{"compound": "amorphous InGaZnO_x (In/Ga/Zn molar ratio 3/1/2)", "system": "O atom (bonded to 3 In and 1 Zn; 2.95 Å from the defect) at an O vacancy (charge +2; the missing O was bonded to 4 In; nearest metals In at 2.3 Å, In at 2.4 Å, In at 2.5 Å, In at 2.6 Å and Ga at 3.5 Å)", "method": "HSE06 on r²SCAN geometries", "remark": "such values missed their lab check; a learned potential made the glass", "¹⁷O quadrupole coupling constant (C_Q) [MHz]": 2.87}
{"compound": "amorphous InGaZnO_x (In/Ga/Zn molar ratio 3/2/1)", "system": "O atom (bonded to 3 In at 2.09 to 2.14 Å), defect-free, quenched sample 4", "method": "HSE06 on r²SCAN geometries", "remark": "such values missed their lab check; a learned potential made the glass", "¹⁷O quadrupole coupling constant (C_Q) [MHz]": 5.05}
{"compound": "amorphous In-Zn oxide (In:Zn = 1:2)", "system": "O atom (bonded to 2 In and 2 Zn; 4.00 Å from the defect) at interstitial H (charge -1; as a hydroxyl; nearest metals Zn at 2.3 Å, Zn at 2.5 Å, In at 2.6 Å, In at 2.6 Å and In at 2.8 Å)", "method": "HSE06 on r²SCAN geometries", "remark": "such values missed their lab check; a learned potential made the glass; it may ionize in a larger cell; metals trap two of the electrons, and in HSE06 such forms are almost never as stable as charge +1; includes a lasting rearrangement of the glass; the sign means little, as η is near 1", "¹⁷O quadrupole coupling constant (C_Q) [MHz]": -2.04}
{"compound": "amorphous InGaZnO_x (In/Ga/Zn molar ratio 1/1/2)", "system": "O atom (bonded to 1 In and 2 Ga; 2.63 Å from the defect) at an O vacancy with one H 2.1 Å away (charge -1; as H on metal; the missing O was bonded to 2 Ga and 1 Zn; the metals nearest to the vacant site are Ga at 1.4 Å, Ga at 1.4 Å, Zn at 2.1 Å, In at 3.1 Å and Zn at 3.1 Å)", "method": "LAK on r²SCAN geometries", "remark": "such values missed their lab check; a learned potential made the glass; metals trap two of the electrons, and in HSE06 such forms are almost never as stable as charge +1", "¹⁷O quadrupole coupling constant (C_Q) [MHz]": 5.46}